DFT results

crystal	case	method	remark	core-level Fe 2p3/2 binding-energy shift (relative to Fe bonded to 5 C in gaseous Fe(CO)5) [eV]
gaseous bis(cyclopentadienyl)iron (FeCp2)	Fe atom (bonded to 10 C), single molecule in vacuum	PBEsol ΔSCF on r2SCAN+rVV10 geometries	less sure for a transition metal in a compound	-2.81